First-principles data

According to B3LYP, wurtzite GaN [P63mc] has a calculated smallest direct gap of 3.642 eV. Experimentally, it has a band gap of 3.4 eV (2H).